Computed values

According to EAM (force field), the Ni-Cu-Al compound NiCuAl2 (Imm2, orthorhombic) (remark: doubtful: it relaxed to a cell whose proportions differ from the given one's by over 8%) has a volume of 14.1 Å³ per atom.
At the EAM (force field) level, the Co-Pd-Pt compound Co5PdPt2 (R3m, rhombohedral) shows a volume of 12.8 Å³ per atom.
At the r2SCAN meta-GGA level, beryllium mercury copper selenide (BeHgCuSe3) (Imm2, orthorhombic) shows a volume of 21.8 Å³ per atom.
According to GGA-PBEsol, Pd3Ga (P63/mmc) has a volume of 14.4 Å³ per atom.
At the PET-OMat-S (machine-learned potential) level, β-Nb2C shows a volume of 14.3 Å³ per atom.
At the rVV10 level, C8H24Cl2AgN4O8 (P-1) shows a volume of 9.0 Å³ per atom.
According to HSE06 hybrid DFT, La2Zr2S7 (Fd-3m) has a volume of 24.7 Å³ per atom.
At the GAM level, the Sr-Zn-Ga compound SrZn3Ga (I4mm, tetragonal) shows a volume of 22.0 Å³ per atom.